crystal	space group	expt.	theory	electronic dielectric permittivity ε_el (r2SCAN meta-GGA)
cesium gold sulfide (CsAuS)	Cmcm	-	r2SCAN	4.10
KNO	P-1	-	r2SCAN	2.53
lithium magnesium telluride (Li₂Mg₃Te₄)	P4̄3m	-	r2SCAN	4.79
calcium titanium fluoride (CaTiF₆)	Fm3̄m	-	r2SCAN	2.05
ordered K₂Cd₀.₅Zn₀.₅S₂	I222	-	r2SCAN	3.64
orthorhombic BaI₂	Pnma	-	r2SCAN	4.09
cinnabar (HgS)	-	electronic permittivity = 7.9 (α, along c)	r2SCAN	7.65
strontium calcium bromide (Sr₂CaBr₆)	R3̄	-	r2SCAN	2.90
(NH4)2S4	P21212	-	r2SCAN	3.13
Be₂P₃O₆F₇	R32	-	r2SCAN	1.63
rubidium lithium tungsten oxide (RbLiWO₄)	Cc	-	r2SCAN	2.42
LaCuOS	P4/nmm	-	r2SCAN	6.70
rhodium tantalum oxide (RhTaO₄)	I4₁md	-	r2SCAN	7.59
TlScS2	P-3m1	-	r2SCAN	8.13
La₃BN₄	R3̄c	-	r2SCAN	7.57
Li4PbO4	P-43m	-	r2SCAN	3.74
InGaS2	P63mc	-	r2SCAN	6.08
silver indium iodide (AgInI₄)	I4̄	-	r2SCAN	4.03
Na2ThF6	P321	-	r2SCAN	2.25
rubidium arsenide (Rb₂As₃)	Fmmm	-	r2SCAN	5.08
radium strontium molybdenum oxide (Ra₂SrMoO₆)	R3̄	-	r2SCAN	4.35
Mg2SnS4	I-4	-	r2SCAN	4.40
sodium lead sulfide (Na₂Pb₂S₃)	I2₁3	-	r2SCAN	8.53
MgCN2	R-3m	-	r2SCAN	3.21
Bi₂OS₂	P4/nmm	-	r2SCAN	13.52
K3Ca2H7	I4/mmm	-	r2SCAN	2.78
NH₄SnI₅	P4̄2m	-	r2SCAN	4.36
barium sulfide (BaS₃)	P4̄2₁m	-	r2SCAN	5.47
silver bismuth sulfide (AgBiS₂)	R3̄m	-	r2SCAN	15.01
wurtzite-derived Zn₂PN₃	-	-	r2SCAN	5.03
chalcopyrite CuAlSe₂	I4̄2d	electronic permittivity = 6.3 (chalcopyrite, from refractive index squared)	r2SCAN	6.96
sodium cadmium selenide (Na₂CdSe₂)	P3̄m1	-	r2SCAN	5.33